r²SCAN+rVV10 predicts that Br1 I2 Rb1 Sn1 (space group P21/m, monoclinic) has a computed direct band gap with SOC of 2.68 eV.
r2SCAN predicts that Al5 Rh1 Y1 (space group P4/mmm, tetragonal) has an Y 4d contribution to N(EF) in states per eV per Y atom of 0.42, a Rh 4d contribution to N(EF) in states per eV per Rh atom of 0.24 and an Al 3p contribution to N(EF) in states per eV per Al atom of 0.20.